Simulation summary

orthorhombic Sc3WRe5(011) surface (Imma); DFT (r2SCAN); E_vac − EF: 3.8 eV
rhombohedral WMo2C2O2(11-20) surface (R-3m); DFT (r2SCAN); E_vac − EF: 4.7 eV
Heusler ScPd2Sn(111) surface; DFT (r2SCAN); E_vac − EF: 4.7 eV
cubic Y2RuCu(331) surface (Fm-3m); DFT (r2SCAN); E_vac − EF: 3.1 eV
hexagonal Cu4S3(11-20) surface (P63/m); DFT-PBEsol; E_vac − EF: 5.7 eV
orthorhombic BaLu2Sn2Se(001) surface (Pmmn); r2SCAN+rVV10; E_vac − EF: 1.5 eV
hexagonal BaLaCu4(10-13) surface (P6/mmm); DFT (r2SCAN); E_vac − EF: 2.4 eV
trigonal YGaTe(0001) surface (P-3m1); r2SCAN+rVV10; E_vac − EF: 5.7 eV
Zr3Ir3SiB2 (P-62m), (20-21) surface; DFT (r2SCAN); E_vac − EF: 4.2 eV
Cu2RhSiS4 (I-42m), (102) surface; DFT (r2SCAN); E_vac − EF: 5.5 eV
tetragonal LaIr2Si(114) surface (I41/amd); DFT (r2SCAN); E_vac − EF: 3.9 eV
trigonal Hf4Ge2N3(01-15) surface (P-3m1); DFT (r2SCAN); E_vac − EF: 3.7 eV
orthorhombic NbFeSn(101) surface (Pnma); DFT (r2SCAN); E_vac − EF: 4.3 eV
rhombohedral Sc2CuAl3(01-15) surface (R-3m); DFT (r2SCAN); E_vac − EF: 3.8 eV
hexagonal Ni2Sn(11-20) surface (P63/mmc), non-spin-polarized; DFT (r2SCAN); E_vac − EF: 4.7 eV
KPtGa6 (P4/mmm), (201) surface; DFT-PBEsol; E_vac − EF: 3.5 eV
cubic AgAl2(111) surface (Fm-3m); DFT (r2SCAN); E_vac − EF: 4.3 eV
trigonal Sc2TaS6(001) surface (P-31m); r2SCAN+D4; E_vac − EF: 6.8 eV
orthorhombic CuSbTe(201) surface (Pnma); DFT (r2SCAN); E_vac − EF: 4.5 eV
orthorhombic CaPd4Al(100) surface (Cmmm); DFT (r2SCAN); E_vac − EF: 4.1 eV
CuAl (Pnma), (010) surface; DFT (r2SCAN); E_vac − EF: 4.3 eV
Nb6Ni16Ge3As4 (R-3m), (01-12) surface, no spin; DFT (r2SCAN); E_vac − EF: 4.9 eV
monoclinic Pr3NiTe(10-1) surface (P21/m), non-spin-polarized; r2SCAN+rVV10; E_vac − EF: 3.1 eV
Ta2NiRhBe2 (Cmcm), (011) surface, no spin; DFT (r2SCAN); E_vac − EF: 4.0 eV